{"compound": "Sc2Ni6Si", "space_group": "C2/m", "system": "(001) surface, 10.7 Å film", "method": "r²SCAN+rVV10", "work function Φ [eV]": 4.70}
{"compound": "Ni6Zn2C", "space_group": "P4/mmm", "system": "P substituting for C, 1 in 4", "method": "GGA-PBEsol", "average DOS within approximately ±0.4 eV of the Fermi level [states/eV per atom]": 0.680}